Calculated properties

| Crystal | Space group | Case | Theory | Result | experimental value |
|---|---|---|---|---|---|
| TiNb₂CN₂ | Imm2, No. 44 | - | PET-OMAD-S (machine-learned potential) | atomic volume 10.3 Å³ per atom | - |
| monoclinic aluminum niobate | - | - | PBEsol | d_min(Al–first shell) 1.852 angstrom; distance from aluminum to the furthest atom in its first coordination sphere 1.978 angstrom | - |
| GaBP₂ | P4̄m2, No. 115 | - | HSE06 | computed band gap E_g 1.02 eV | - |
| wurtzite zinc selenide | - | ε_biax = +3% in the (0001) plane, all other strains zero | PBE | electron band mass 0.08 mₑ | unstrained ZnSe (zincblende, F-43m): electron mass 0.14 m_e (300 K) |
| W₃VS₅Se₃ | P3m1, No. 156 | (0001)-plane biaxial strain: +2% | PBEsol | net spin moment 0.06 Bohr magnetons per atom | - |
| MgHgSeTe | R3m, No. 160 | - | MACE-MPA-0 (machine-learned potential) | wavenumber of the lowest-lying optical phonon at the Brillouin zone centre (negative if imaginary) 38.48 cm^-1 | - |
| Cr3Si | Pm-3n | - | PBEsol | lattice constant a 4.464 angstrom; volumetric mass density 6.871 g/cc; average nearest-neighbor distance 2.298 angstrom | a = 4.555 Å (A15), density 6.46 g/cm³ (X-ray density) |
| HfTi₃Ge₂Si₆ | P2, No. 3 | - | PBE | DOS within ~0.4 eV of E_F 0.364 states/eV per atom | - |
| BaAs2 | P6/mmm | on the lattice of BaSi2 | TPSS | DOS within ~0.2 eV of E_F 0.325 states/eV per atom | - |
| cubic Laves phase LaAl2 | Fd-3m | - | rSCAN | ΔE_f -0.56 eV per atom | formation enthalpy -36 kcal/mol (298 K) |
| Fe₃Co₂Ni | P2/m, No. 10 | - | MACE-MPA-0 (machine-learned potential) | arithmetic mean of the Voigt and Reuss shear moduli 78.25 GPa; Hill-averaged Young's modulus 206.6 GPa; ν_VRH 0.320; isotropic aggregate V_P 6.028 km s⁻¹; transverse sound velocity v_t of the polycrystalline aggregate 3.100 km s⁻¹; Debye temperature (elastic) 455.4 K | - |
| ordered Ta₁.₅Nb₀.₅O₅ | Pmm2, No. 25 | (100)-plane biaxial strain: -1% | PBEsol | computed band gap E_g 1.63 eV | - |